* In-Ga-Zn oxide (amorphous, 2:1:3 metal atomic ratio), O atom (bonded to 1 In, 1 Ga and 1 Zn; 3.95 Å from the defect) at interstitial H (charge -1; as a hydroxyl; nearest metals Zn at 2.5 Å, Ga at 2.7 Å, Zn at 2.7 Å, In at 2.9 Å and In at 2.9 Å): HSE06 on r²SCAN geometries (remark: such values missed their lab check; a learned potential made the glass; it may ionize in a larger cell; metals trap two of the electrons, and in HSE06 such forms are almost never as stable as charge +1; includes a lasting rearrangement of the glass) ¹⁷O quadrupole coupling C_Q (eQV_zz/h) 4.34 MHz
* In-Ga-Zn oxide (amorphous, 1:4:1 metal atomic ratio), O atom (bonded to 2 In and 1 Ga; 3.89 Å from the defect) at an O vacancy holding one H (charge -1; as H on metal; the missing O was bonded to 1 In, 2 Ga and 1 Zn; nearest metals Zn at 2.1 Å, In at 2.2 Å, Ga at 2.2 Å, Ga at 2.8 Å and Zn at 3.1 Å): r2SCAN (remark: such values missed their lab check; a learned potential made the glass; it may ionize in a larger cell; metals trap two of the electrons, and in HSE06 such forms are almost never as stable as charge +1) ¹⁷O quadrupole coupling C_Q (eQV_zz/h) 4.89 MHz, asymmetry parameter η of the electric field gradient tensor 0.38
* amorphous GaZnO_x (Ga/Zn = 5/1), O atom (bonded to 3 Ga; 3.00 Å from the defect) at an O vacancy (charge +2; the missing O was bonded to 3 Ga; nearest metals Ga at 1.5 Å, Ga at 2.0 Å, Ga at 2.8 Å, Ga at 3.0 Å and Ga at 3.4 Å): r2SCAN (remark: such values missed their lab check; a learned potential made the glass) ¹⁷O quadrupole coupling C_Q (eQV_zz/h) 6.20 MHz, asymmetry parameter η of the electric field gradient tensor 0.26
* amorphous InGaO_x (In/Ga = 2/1), O atom (bonded to 4 In and 1 Ga; 2.86 Å from the defect) at an O vacancy holding one H (charge +1; as H on metal; the missing O was bonded to 4 In; nearest metals In at 2.0 Å, In at 2.2 Å, In at 2.3 Å, In at 2.6 Å and In at 3.6 Å): r2SCAN (remark: such values missed their lab check; a learned potential made the glass; the sign means little, as η is near 1) ¹⁷O quadrupole coupling C_Q (eQV_zz/h) 0.68 MHz, asymmetry parameter η of the electric field gradient tensor 0.96
* In-Ga-Zn oxide (amorphous, 1:2:1 metal atomic ratio), O atom (bonded to 2 Ga and 1 Zn; 2.42 Å from the defect) at interstitial H (charge -1; as a hydroxyl; nearest metals Zn at 2.3 Å, Zn at 2.4 Å, Ga at 2.6 Å, Zn at 2.8 Å and Ga at 3.1 Å): HSE06 on r²SCAN geometries (remark: such values missed their lab check; a learned potential made the glass; metals trap two of the electrons, and in HSE06 such forms are almost never as stable as charge +1) ¹⁷O quadrupole coupling C_Q (eQV_zz/h) 6.27 MHz
* amorphous InGaO_x (In/Ga = 3/1), O atom (bonded to 4 In; to 3 In without the defect; 3.30 Å from the defect) at an O vacancy (charge +2; the missing O was bonded to 2 In and 1 Ga; nearest metals Ga at 2.0 Å, In at 2.5 Å, In at 3.0 Å, In at 3.2 Å and Ga at 3.4 Å): r2SCAN (remark: such values missed their lab check; a learned potential made the glass; includes a lasting rearrangement of the glass) ¹⁷O quadrupole coupling C_Q (eQV_zz/h) 3.05 MHz, asymmetry parameter η of the electric field gradient tensor 0.38
* amorphous InZnO_x (In/Zn = 2/1), O atom (bonded to 3 In and 1 Zn; 3.10 Å from the defect) at an O vacancy with one H 2.5 Å away (charge -1; as H on metal; the missing O was bonded to 4 In; the metals nearest to the vacant site are In at 1.6 Å, In at 1.9 Å, In at 2.4 Å, In at 2.6 Å and Zn at 3.6 Å): r2SCAN (remark: such values missed their lab check; a learned potential made the glass; it may ionize in a larger cell; metals trap two of the electrons, and in HSE06 such forms are almost never as stable as charge +1) ¹⁷O quadrupole coupling C_Q (eQV_zz/h) 4.57 MHz, asymmetry parameter η of the electric field gradient tensor 0.28
* amorphous GaZnO_x (Ga/Zn = 1/2), O atom (bonded to 1 Ga and 2 Zn; 3.41 Å from the defect) at interstitial H (charge -1; as a hydroxyl; nearest metals Ga at 2.5 Å, Zn at 2.6 Å, Ga at 2.7 Å, Zn at 2.7 Å and Zn at 2.7 Å): LAK on r²SCAN geometries (remark: such values missed their lab check; a learned potential made the glass; metals trap two of the electrons, and in HSE06 such forms are almost never as stable as charge +1) ¹⁷O quadrupole coupling C_Q (eQV_zz/h) 3.81 MHz